According to r2SCAN, Al10PrRu2 (space group No. 63) has an interband ε2 (0.5 eV) of 42, an interband ε2 (0.75 eV) of 38, an interband ε2 (1 eV) of 31, an interband ε2 (1.25 eV) of 28, an interband ε2 (1.5 eV) of 26 and an interband ε2 (2 eV) of 34.

According to r2SCAN, Co2FeSi (space group Fm-3m) has a permittivity at 633 nm (ε1) of 25 and a permittivity at 633 nm (ε2) of 19.

According to r2SCAN, Sc2Co2Al (space group Immm) has an elastic constant (C44) of 28.0 GPa, an elastic constant (C55) of 50.3 GPa and an elastic constant (C66) of 59.5 GPa.

According to r2SCAN, PrMgSi2 (space group I41/amd) has a states at the Fermi level per eV per atom of its element (Pr 5d) of 0.34 and a states at the Fermi level per eV per atom of its element (Si 3p) of 0.15.

At the r2SCAN level, Co4Ga5Ir (space group No. 123) shows a nearest neighbours (Co–Ga) of 2.47 Å and a nearest neighbours (Ir–Ga) of 2.60 Å.

According to r2SCAN, the 119Sn nuclear gamma resonance (NGR) spectrum of CuSn8Sr4 (space group No. 25) has a mean isomer shift against CaSnO3 or SnO2 of 2.21 mm/s.

At the r2SCAN+rVV10 level, La4Sb2SnTe (space group No. 119) shows a permittivity at 633 nm (ε1) of 7.4 and a permittivity at 633 nm (ε2) of 9.6.

According to r2SCAN, Be2H8NaRb3 (space group No. 164) has an electron mass (in the ab plane) of 0.67 m_e and an electron mass (along c) of 0.49 m_e.

According to r2SCAN, AlIrSc4 (space group No. 216) has a volume of 21 Å³/atom.

At the r2SCAN level, the 193Ir nuclear gamma resonance (NGR) spectrum of Al9Ir3Sc2 (space group No. 15) shows a mean isomer shift against Ir metal of 0.57 mm/s.

At the r2SCAN level, As2Ca4N (space group No. 139) shows a formation energy of -1.2 eV/atom.

At the HSE06 level, CaPRbSe4 (space group No. 11) shows a calculated band gap of 2.5 eV.

At the r2SCAN level, NiTiZn3 (space group No. 221) shows a field gradient Vzz (Ti) of 3.15 ×10²¹ V/m², a field gradient's asymmetry (Ti) of 0.00, a quadrupole coupling size (Ti) of 18.8 MHz, a highest NQR line (Ti) of 4.04 MHz, a field gradient Vzz (Ni) of 1.36 ×10²¹ V/m² and a field gradient's asymmetry (Ni) of 0.00.

At the r2SCAN shifted to the HSE06 gap level, orthorhombic CaO3Ti (space group No. 62) shows a refractive index at long wavelengths of 2.23, an electronic permittivity of 4.98, a refractive index at 589 nm of 2.32, a birefringence at long wavelengths of 0.004, a birefringence at 589 nm of 0.006 and a Abbe number of 19. When CaO3Ti (Pnma) is measured, the refractive index is 2.38 (perovskite, at 589 nm, single value), the electronic permittivity is 6.3 (perovskite) and the size of the birefringence is 0.017 (perovskite, at 589 nm).

According to r2SCAN, AlCa3In3 (space group No. 12) has a resistivity times mean free path along worst axis of 44.3 ×10⁻¹⁶ Ω m².

According to r2SCAN, NaPd6U (space group No. 123) has a sizes of spin moments (with spin-orbit coupling, U) of 1.44 μB and a net spin moment (with spin-orbit coupling) of 1.52 μB per formula unit.